{"formula": "Cu (100), bare", "case": "reaction [C6H6N]* + Hf(NMe2)4 → NMe2* + [C6H6N]Hf(NMe2)3 (Hf(NMe2)4 = tetrakis(dimethylamido)hafnium) at a full inhibitor layer of aniline (bound by aniline → C6H6N* + ½ H2; 3.9 per nm²), lateral cell area 1.01 nm², under 10 Pa of gas", "xc": "transition-state theory on optB88-vdW//r²SCAN+rVV10", "remark": "not checked against measurements; a surface atom is drawn up, over an unknown barrier; an inhibitor lifts off the surface, over an unknown barrier; an unconfirmed saddle; with estimated vibrations", "common logarithm of the forward reaction rate coefficient (per second, from the adsorbed state) at 250 °C": -8.7}
{"formula": "amorphous HfO2 film surface with an areal OH density of 6.7/nm²", "case": "reaction acetone → C3H5O* + H* (as an enolate), lateral cell area 1.19 nm², under 10 Pa of gas", "xc": "transition-state theory on HSE06-D3(BJ)//r²SCAN+rVV10", "remark": "r2SCAN+rVV10 missed its lab check on sticking probabilities; one patch of a glass that a learned potential made; with estimated vibrations", "common logarithm of the forward reaction rate coefficient (per second, from the adsorbed state) at 250 °C": 3.4}
{"formula": "amorphous SiO2 film surface with an areal OH density of 4.1/nm²", "case": "reaction [C2H3O2]* + RuCpEt(CO)2 → [C2H3O2]Ru(C5H5)Et(CO)* + CO (RuCpEt(CO)2 = dicarbonyl(cyclopentadienyl)(ethyl)ruthenium) at a full inhibitor layer of acetic acid (bound by AcOH + OH* → C2H3O2* + H2O; 3.4 per nm²), lateral cell area 1.45 nm², under 10 Pa of gas", "xc": "transition-state theory on rev-vdW-DF2//r²SCAN+rVV10", "remark": "not checked against measurements; an unconfirmed saddle; one patch of a glass that a learned potential made; the slab has a lower form; with estimated vibrations", "common logarithm of the forward reaction rate coefficient (per second, from the adsorbed state) at 250 °C": -10.3}